At the hybrid DFT (HSE06) level, Cr substituting for Sn in stannite Cu2CdSnSe4 in I-42m (1 in 4) shows a calculated maximum gap around the Fermi energy of 0.449 eV, a calculated ε(lowest unoccupied) − ε(highest occupied) of 0.449 eV, a total magnetization of the cell of 2 Bohr magnetons and a maximum site-projected spin moment of 2.953 Bohr magnetons. Measurements on undoped Cu2CdSnSe4 (tetragonal, I-42m) find a band gap of 0.96 eV. At the hybrid DFT (HSE06) level, IO3Tl in R3m, no. 160 shows a calculated maximum gap around the Fermi energy of 3.795 eV and a calculated ε(lowest unoccupied) − ε(highest occupied) of 3.795 eV.